First-principles data

We ran vdW-DF-cx on a neutral Si interstitial in beta-Si3N4 [P63/m] (28-atom cell) and found that its calculated maximum bandgap in the neighbourhood of the Fermi energy is 1.833 eV and its calculated occupied-unoccupied gap is 0.927 eV. Experimentally, undoped Si3N4 (amorphous) has a band gap of 5.0 eV (298 K).

We ran DFT (PBEsol) on the (010) surface of PtPdGeSi [P21/m] (5.4 Å film) and found that its mean NN distance is 2.410 Å, its z_max − z_min of the slab's atomic positions is 3.695 Å and its minimum nearest-neighbour distance is 2.378 Å.